First-principles data

When (CH3)3CNH2 adsorbed on Ru(0001) precovered with 1.3 dmpd per nm² (1.59 nm² cell, dmpd: 2,4-dimethylpentadienyl) is calculated with r2SCAN+rVV10//rev-vdW-DF2 (remark: the same calculation in rev-vdW-DF2 missed its lab check on clean surfaces), the Ead (negative = bound) is -1.39 eV.
When NH3 adsorbed on Ir(111) precovered with 1.2 (Cp) per nm² (1.61 nm² cell) is calculated with optB88-vdW//rev-vdW-DF2 (remark: the same calculation in rev-vdW-DF2 missed its lab check on clean surfaces), the Ead (negative = bound) is -1.02 eV.
When the HCOOH adsorbate on Rh(111) with an existing adlayer of 1.9 C5H4Me per nm² (surface cell area 1.57 nm²) is calculated with RPBE//rev-vdW-DF2 (remark: the same calculation in rev-vdW-DF2 missed its lab check on clean surfaces), the Ead (negative = bound) is 0.18 eV.
We ran RPBE//rev-vdW-DF2 on MoCl₄ adsorbed on a silicon-terminated Mo₃Si(110) slab precovered with 7.4 chlorine atoms per nm² (surface cell area 1.35 nm²) (remark: the same calculation in rev-vdW-DF2 missed its lab check on clean surfaces; the layer rearranges into a higher form than its reference, and a lower one may exist) and found that its Ead (negative = bound) is 2.22 eV.
We ran RPBE-D3//r2SCAN+rVV10 on Zr(NMe2)4 adsorbed on hydroxylated bixbyite In2O3(111), with 3.4 bridging OH per nm² (coverage 0.56 per nm², intact) (remark: not checked against measurements; at best metastable, as a reacted form is lower in r2SCAN+rVV10; a bond of the surface opens) and found that its energy of adsorption, negative when adsorption is favorable is -1.41 eV.
When CH₃ adsorbed on Mo(110) with an I precoverage of 6.2 nm⁻² (surface cell area 1.12 nm²) is calculated with RPBE//rev-vdW-DF2 (remark: the same calculation in rev-vdW-DF2 missed its lab check on clean surfaces), the Ead (negative = bound) is -1.17 eV and the change in adsorption energy relative to the clean surface (positive = weaker binding) is 0.87 eV.
We ran r2SCAN+rVV10//rev-vdW-DF2 on Co(iPr-amd)2 adsorbed on Si-terminated CoSi2(111) precovered with 6.1 H per nm² (1.49 nm² cell, iPr-amd: N,N'-diisopropylacetamidinate) (remark: the same calculation in rev-vdW-DF2 missed its lab check on clean surfaces; may be bound too weakly, as this method favours another spin) and found that its Ead (negative = bound) is -1.97 eV and its change in adsorption energy relative to the clean surface (positive = weaker binding) is 0.75 eV.
When Al(CH₃CH(CH₂)CH₃)2(EtCp) adsorbed on Al/Ru-terminated RuAl(110) is calculated with r2SCAN+rVV10//rev-vdW-DF2 (remark: the same calculation in rev-vdW-DF2 missed its lab check; an adsorbate's ring lies on the surface, and has nearly left its metal; some starts fell apart, so it may be short-lived; the slab's lower magnetic state isn't used), the Ead (negative = bound) is -3.98 eV and the formation energy w.r.t. Al(s) + CH₄(g) + H₂(g) is 9.57 eV.
We ran optB88-vdW//rev-vdW-DF2 on Al(C₂H₅)F₂ adspecies on the Al termination of NiAl(100) (remark: the same calculation in rev-vdW-DF2 missed its lab check) and found that its Ead (negative = bound) is -2.65 eV and its formation energy relative to Al(s), CH₄(g), HF(g) and H₂(g) is -4.20 eV.